Calculations on ordered Hf$_{0.75}$Ti$_{0.25}$O$_2$ [I-42m, no. 121] with G0W0 from r2SCAN yield a theoretical excess of the least direct gap over the band gap by G0W0, before the exciton of 0.15 eV.
With HSEsol, we obtain for RhBi$_7$Ag$_8$K$_8$Cl$_{40}$ [P-1, no. 2] a net magnetic moment of 0.00 μB/atom.
With RPBE, we obtain for a (100)-oriented rock-salt DySb surface an adsorption energy of O by RPBE of -0.29 eV, an adsorption energy of CO by RPBE of -0.45 eV and an adsorption energy of O less that of CO by RPBE of 0.16 eV.
With the study of a defect (r2SCAN, against HSE06's band edges), we obtain for a Ge$_{\mathrm{i}}$ center in ordered In$_{1.5}$Ga$_{0.5}$O$_3$ [Ia-3, no. 206] a defect's formation energy in mid-gap, under the growth that favours it of -0.14 eV and an interstitial's formation energy in mid-gap, from its element of -0.14 eV.
Calculations on the (1-21) surface of NaLa8Ag7O16 [P-1] with DFT-r2SCAN yield a surface energy of 0.57 J/m2.
With DFT-r2SCAN, we obtain for ZrTi2O [Cmmm] a density of 5.69 g/cm³, an energy above competing phases of -33 meV/atom, a cohesive energy of 6.03 eV/atom and a states at Fermi level of 0.57 per eV per atom.
With DFT-r2SCAN, we obtain for CrB-type CoTh a bulk modulus of 104 GPa.
Calculations on Bi$_5$PS$_6$ [C2/m, no. 12] with DFT-r2SCAN yield a formation energy of -0.26 eV/atom.
Calculations on Bi$_{24}$AgTe$_{23}$Se$_{24}$ [P1, no. 1] with r2SCAN+rVV10 yield a volume of 31.9 Å³/atom.
Calculations on Bi$_3$Y$_5$ [P6$_3$/mcm, no. 193] with r2SCAN+rVV10 yield a mean energy of a set of vacancies of 1.03 eV.
Calculations on BaCu2SnSe4 [Ama2] with DFT-HSE06 yield a formation energy of -0.91 eV/atom.
With a hydrogen-like model (on r2SCAN+rVV10's band mass), we obtain for interstitial H in HgCdTeS [R3m] (remark: a hydrogen-like estimate) a defect's deepest level, from the nearer band edge of 0.01 eV and a defect's donor level, below the conduction-band bottom of 0.01 eV.
With DFT-r2SCAN, we obtain for ScO [Pmmn, no. 59] a bulk modulus of 135 GPa.
Calculations on a (001)-oriented CuPd$_4$ surface [I4/mmm, no. 139] with DFT-r2SCAN yield a work function of 5.11 eV.
Calculations on ordered Zr$_{0.5}$Ti$_{0.5}$O$_2$ [P2$_1$2$_1$2, no. 18] with DFT-r2SCAN yield an electronic permittivity by r2SCAN of 5.65.
Calculations on a single beryllium impurity atom in V$_2$Zr$_2$C$_3$ [C2/m, no. 12] with DFT-r2SCAN yield a heat of solution of Be on C's site of 1.84 eV, a heat of solution of Be on C's site at saturation of 2.11 eV and a change of volume by one atom of Be on C's site of 4.1 Å³.
With DFT-r2SCAN, we obtain for a (131)-oriented TcTi$_2$Si$_6$ surface [C222, no. 21] a surface energy of 1.72 J/m2.
With DFT-r2SCAN, we obtain for ordered Mg$_{0.75}$Zn$_{0.25}$S [P3m1, no. 156] a net magnetic moment of 0.00 μB/atom.
Calculations on a (110)-oriented Al$_4$Ag$_4$Sc$_3$ surface [Immm, no. 71] with DFT-r2SCAN yield a work function of 3.57 eV.
With vdW-DF-cx, we obtain for SnHf$_8$Te$_7$Se$_{32}$ [C2/m, no. 12] a net magnetic moment of 0.00 μB/atom.
Calculations on SnCdCu$_2$Te$_2$S$_2$ [Fmm2, no. 42] with DFT-r2SCAN yield a bulk modulus of 57 GPa.
With DFT-HSE06, we obtain for GaRbTe$_2$ [I4/mcm, no. 140] a volume of 35.2 Å³/atom.
With r2SCAN+rVV10, we obtain for the (012) surface of Y4SbS2 [Cmcm] a work function of 3.59 eV.
With DFT-r2SCAN, we obtain for LaNb8O14 [Pbam] a shear modulus of 106 GPa and a Young's modulus of 271 GPa.
Calculations on SbB$_3$O$_6$ [C2, no. 5] with DFT-HSE06 yield a theoretical band gap of 5.31 eV.
With r2SCAN+rVV10, we obtain for Cd2Zn2TeSe3 [C2] a density of 5.62 g/cm³, an energy above competing phases of 25 meV/atom and a cohesive energy of 2.78 eV/atom.
Calculations on Cd$_5$Rb$_2$As$_4$ [Cmcm, no. 63] with DFT-r2SCAN yield a bulk modulus of 41 GPa.
Calculations on CuMo$_{53}$ [Pm-3m, no. 221] (spin-restricted) with DFT-r2SCAN yield a volume of 15.6 Å³/atom.
With DFT-r2SCAN, we obtain for Co$_2$CaSi$_3$ [I4/mmm, no. 139] a bulk modulus of 125 GPa.
With DFT-r2SCAN, we obtain for PaC$_2$ [I4/mmm, no. 139] a formation energy of -0.38 eV/atom.
With r2SCAN+rVV10, we obtain for GaAlSb2 [R3m] a density of 4.90 g/cm³, an energy above competing phases of 3 meV/atom and a cohesive energy of 3.31 eV/atom.
Calculations on LiCuGa2Te4 [I-4] with DFT-HSE06 yield a theoretical least direct gap of 1.84 eV and a theoretical band gap with spin-orbit coupling of 1.56 eV.